Calculations on a C atom (in C6H18N3Zr; bonded to 3 H and N; one of 6 alike) of the adsorbed product of the step Zr(NMe2)4 → Zr(NMe2)3* + NMe2* on wurtzite (B4) ZnO with a bare (10-10) surface (θ = 0.75 nm⁻²) with PBEsol ΔSCF on r2SCAN+rVV10 geometries (remark: its lab check passed, but had no case like this; the product may have lower forms) yield a C 1s binding energy (referenced to the vacuum level of the adsorbate-free surface, calibrated to one measured line) of 291.19 eV.
Calculations on a C atom (bonded to 3 H and N; one of 6 alike) of intact adsorbed Sb(NMe2)3 on adsorbate-free Cu (111) facet (θ = 1.14 nm⁻²) with r2SCAN ΔSCF on r2SCAN+rVV10 geometries (remark: its lab check passed, but had no case like this) yield a C 1s core-level binding energy (CLBE, Fermi-level reference, aligned to one measured peak) of 284.95 eV.
Calculations on an In atom (bonded to 5 O; 2.75 Å from the defect) at two interstitial H from a split H2 (charge 0; as one H on metal and a hydroxyl; the metals nearest to either H are Zn at 1.6 Å, In at 2.7 Å, In at 2.8 Å, Zn at 2.8 Å and In at 3.1 Å) in In-Ga-Zn oxide (amorphous, 2:1:2 metal atomic ratio) with r²SCAN (remark: such values missed their lab check, which had only other elements; a learned potential made the glass) yield a quadrupole coupling constant C_Q of ¹¹⁵In of 80 MHz and an asymmetry parameter η of the electric field gradient tensor of 0.61.
Calculations on substitutional Al at the Ti site of the Σ5 (310)[001] CSL symmetric tilt boundary in rock-salt TiN (replacing the least crowded titanium atom, one solute atom for every 0.57 nm²) with r²SCAN (remark: not checked against measurements) yield an impurity segregation energy with respect to a substitutional lattice site in bulk TiN (negative if bound) of 0.47 eV.